Calculated properties

Formula	Symmetry	Functional	Remark	Energy relative to the composition-weighted average of Zn₂Sn₂PSb₃ and Zn₂Sn₂PBi₃ in their C2 forms [meV/atom]
Zn2Sn2PBiSb2	C2	WC	doubtful: it includes the strain energy of another functional's geometry	-2.473